Calculated properties

AM05 gives SiGe$_{7}$ (No. 8) a density of states within about 0.2 eV of the Fermi level of 0.023 states/eV per atom.